formula, symmetry, system, theory, calculated width of the largest electronic gap close to EF [eV], calculated energy gap between occupied and unoccupied states [eV]
In4P3As, Pm, "Zn substitutional on In (site 1 of 8), 1 of 16 replaced", MVS, 1.700, 0.000